Calculated properties

1. copper (space group Fm-3m, cubic), pair of substitutional molybdenum (replacing copper) and interstitial hydrogen atoms, supercell of 108 sites, pair distance 3.22 Å, 3 shared host neighbours, H with 6 neighbouring Cu: r2SCAN meta-GGA (remark: not checked against measurements) binding energy (positive if they attract) -0.130 eV
2. single Mg atom on freestanding 1T-PtSe2 monolayer with one Se vacancy in the top Se layer: r2SCAN+rVV10 (remark: this method missed its lab check) binding energy (at its deepest site, against the free atom, positive if bound) 2.77 eV, energy relative to the free atom (at the transition state for passing through) -1.27 eV, energy relative to bulk Mg (at its deepest site) -0.96 eV, energy relative to bulk Mg (at the transition state for passing through) 0.54 eV, energy relative to an adatom on the pristine sheet (at its deepest site) -1.80 eV, energy relative to an adatom on the pristine sheet (at the transition state for passing through) -0.29 eV
3. molybdenum (space group Im-3m, cubic), pair of substitutional titanium (replacing molybdenum) and interstitial oxygen atoms, supercell of 108 sites, pair distance 1.87 Å, 4 shared host neighbours, O with 5 neighbouring Mo: r2SCAN meta-GGA (remark: not checked against measurements) binding energy (positive if they attract) 0.853 eV
4. one Na atom on a free-standing 1H-MoS2 sheet with an O impurity on one S site of the upper surface: RPBE on r2SCAN+rVV10 geometries (remark: the same calculation in r2SCAN+rVV10 missed its lab check) binding energy (at its deepest site, against the free atom, positive if bound) 1.22 eV, energy relative to the free atom (at the transition state for passing through) 6.52 eV, energy relative to an adatom on the pristine sheet (at its deepest site) -0.35 eV, energy relative to an adatom on the pristine sheet (at the transition state for passing through) 7.39 eV